ordered Sn0.125Ge0.5Si0.375(111) surface [No. 215] / r2SCAN meta-GGA (remark: may be polar) / surface energy γ 1.2 J m⁻²
Sc5Ru3 [No. 123] / r2SCAN meta-GGA / ΔHf -0.5 eV atom⁻¹
TlCdO(OH)2F [No. 4] / HSE06+D3 / calculated energy gap 2.3 eV
Ba7Ca8ZnO16 [Pm] / r2SCAN0 / ΔHf -2.8 eV atom⁻¹
Sc5Os4Ga [No. 65] / r2SCAN meta-GGA / D_calc 10.43 g/cc / energy above the convex hull of competing phases 34 meV atom⁻¹ / cohesive energy per atom 6.03 eV atom⁻¹ / DOS at the Fermi level 0.46 per eV per atom
BC2N [Cm] / r2SCAN+rVV10 / ΔHf -0.6 eV atom⁻¹
3R-moly disulfide [No. 160] / r2SCAN+D4 / shear modulus μ 38 GPa / E 92 GPa; vs experiment: MoS2 (phase not stated): Young's modulus = 270 GPa (2D material)
ilmenite-type zinc metasilicate / G0W0 with the Bethe-Salpeter equation (from r2SCAN) / lowest direct excitonic transition energy from G₀W₀ and the Bethe–Salpeter equation 6.73 eV / calculated exciton binding energy Eb accounted for in the optical band gap 0.38 eV